Simulation summary

With r2SCAN and PBEsol+U, we obtain for LuCu₂O₄ (C2/c, No. 15) a strongest infrared line wavenumber of 594 cm⁻¹, an integrated intensity of the strongest infrared absorption band of 710 km/mol, a total integrated IR intensity of 3508 km/mol and a wavenumber of the highest-lying longitudinal polar phonon of 664 cm⁻¹.
With r²SCAN, we obtain for YAgSnS4 (Imma) a strongest infrared line wavenumber of 198 cm⁻¹, an integrated intensity of the strongest infrared absorption band of 706 km/mol, a total integrated IR intensity of 2812 km/mol and a wavenumber of the highest-lying longitudinal polar phonon of 330 cm⁻¹.